First-principles data

bare (111)-oriented Rh, band of the antisymmetric Mo-Cl stretch of Cl bonded to Mo and Rh (one mode per cell) at the reacting site after the step MoCl5 → MoCl4* + Cl*, 1.0 nm² cell
functional: GGA-PBEsol
remark: not checked against measurements; the product may have lower forms
IR band intensity per simulation cell (electric field along the surface normal): 0.4 km/mol

H3PO4-mediated Hf–O bond scission in the HfO2 model cluster Hf(OH)3-OHf(OH)3 in water, 4 further explicit waters, etchant at 1 mol/L, a path on which the metal first binds the new group
functional: LC-ωPBE-D3(BJ)/SMD//B3LYP-D4
remark: this method missed its lab check; in ωB97M-V/SMD it lies below a neighboring minimum, so is no barrier from that side; includes the metal's uptake of water; the metal may hold too few waters; forms with a further bridge, which can be much lower, were left out
ΔG of TS2 vs. separated reactants (H transfer, 25 °C): -135.0 kJ mol⁻¹

bare (0001)-oriented β-Si3N4 surface, Cl atom (bonded to Cl, and to Si of the surface) of intact adsorbed Cl2, coverage 0.67 per nm²
functional: r2SCAN ΔSCF on r2SCAN+rVV10 geometries
remark: not checked against measurements; the surface is metastable, as it has a lower form; at best metastable, as a reacted form is lower; less sure, as electrons probably drifted into a level that the hole pulls down
Cl 2p3/2 core-level shift with respect to Cl bound to another Cl in gaseous Cl2: -1.27 eV
final-state contribution to the Cl 2p3/2 core-level shift relative to Cl bonded to Cl in gas-phase Cl2: -2.70 eV

RuTi (space group #221), Ca diffusing by the vacancy mechanism, on Ti's site, paired with a vacancy of Ti, rich limits set by the pure elements or spontaneous vacancies, ignoring other compounds
functional: optB86b-vdW on r2SCAN geometries
remark: the same calculation in r2SCAN missed its lab check; may not be converged with the cell's size; an upper bound; diffusion in real samples may be far faster
Ea for diffusion, equilibrium cv, Ru-rich: 4.54 eV
Ea for diffusion, equilibrium cv, Ti-rich: 6.07 eV

adsorbate-free Ir (111) facet, C atom (in C5H7CuO2; bonded to H and 2 C) of the adsorbed product of the step Cu(acac)2 → Cu(acac)* + acac*, coverage 0.98 per nm²
functional: PBEsol ΔSCF on r2SCAN+rVV10 geometries
remark: its lab check passed, but had no case like this; the product may have lower forms; the hole is probably overscreened in this small cell; a charge-transfer final state, so the main line may lie higher
C 1s binding energy (referenced to the Fermi level, calibrated to one measured line): 283.97 eV

La3Rh4Ge4 (space group #71), r2SCAN structure, axes a < b < c
functional: GGA-PBEsol
areal ballistic conductance for transport normal to the (001) plane: 0.201 ×10¹⁵ S/m²
areal ballistic conductance for transport normal to the (100) plane: 0.394 ×10¹⁵ S/m²
areal ballistic conductance for transport normal to the (010) plane: 0.357 ×10¹⁵ S/m²
areal ballistic conductance for transport normal to the (110) plane: 0.374 ×10¹⁵ S/m²
areal ballistic conductance for transport normal to the (101) plane: 0.393 ×10¹⁵ S/m²
areal ballistic conductance for transport normal to the (011) plane: 0.354 ×10¹⁵ S/m²

Mn_5 on O-terminated TiN(111), O filling every site of the next N layer, lowest form found, unreacted with the surface
functional: RPBE
remark: the same calculation in r2SCAN+rVV10 missed its lab check; an idealized termination
Eb/n relative to isolated adatoms (positive = attractive): -0.11 eV
energy to remove one atom from the cluster as an isolated adatom: -0.03 eV
Eb/n relative to isolated gas-phase atoms (positive = bound): 1.97 eV
energy required to break up into separate 3- and 2-atom clusters on the surface: 0.13 eV

zinc-blende ZnSe (space group #216), Au incorporated on the Zn sublattice (Au_Zn), in its lowest form at each charge
functional: r²SCAN
remark: not checked against measurements
V_rel (q = 0): 5.7 Å³
lower bound over defect orientations of the formation energy change per unit tensile biaxial strain in the (001) plane, defect charge 0: -74 meV/%
maximum dE_f/dε over defect orientations for biaxial tensile strain in the (001) plane, charge state 0: 8 meV/%
strain derivative of the defect formation energy for uniaxial stress along [110] (tensile strain positive), charge state 0, minimum over defect orientations: -37 meV/%
strain sensitivity of the defect formation energy under [110] uniaxial tensile stress, signed maximum over orientations (q = 0): 4 meV/%

corundum (Al2O3), C–Mg defect pair (C_Al–Mg_Al), charge +2, spin 1, about C1 symmetry, nucleus: O with 4 Al at 1.88 to 2.05 Å, 4.47 Å from the atom with the most spin
functional: HSE
Np↑ − Np↓ in the atom's PAW sphere: 0.163 electrons

TaN (space group #187), V_Ta–I complex, I next to 6 N and 8 Ta, including the vacancy's formation, I taken from I2 gas, removed Ta referred to the pure element
functional: RPBE on rescaled r2SCAN geometries
remark: not checked against measurements
heat of solution without zero-point correction: 8.66 eV
impurity solution energy after r2SCAN zero-point correction: 8.68 eV

amorphous oxide with a metal composition of In:Ga:Zn = 2:3:1, Ga atom (bonded to 4 O; 2.27 Å from the defect) at an O vacancy (charge +2; the missing O was bonded to 2 Ga and 1 Zn; nearest metals Ga at 1.7 Å, Ga at 2.3 Å, Zn at 2.5 Å, Ga at 3.4 Å and Zn at 3.7 Å)
functional: r²SCAN
remark: not checked against measurements; a learned potential made the glass; includes a lasting rearrangement of the glass; without the cell's charged background, about 0.2 eV higher per unit of positive charge; with the core hole its sign may differ
initial-state gallium 1s core-electron binding energy minus its mean value in the film without defects: 0.35 eV
initial-state ΔBE(Ga 1s) vs. the same atom without the defect: -0.06 eV

hydroxylated α-cristobalite SiO2(101) (single silanols, 4.9 OH/nm²), band of the O-H stretch of weakly hydrogen-bonded OH bonded to Si (the higher in wavenumber of 2 such; 2 modes per cell) at the reacting site before the step O-SiMe3* + SiCl4 → O-SiCl3* + SiMe3Cl (earlier: SiMe3(NMe2) binds at O-H and loses NMe2 as HNMe2), 1.6 nm² cell
functional: HSE06-D3(BJ)
remark: such values missed their lab check in r2SCAN+rVV10
intensity-weighted ⟨ν̃_harm⟩: 3824 cm^-1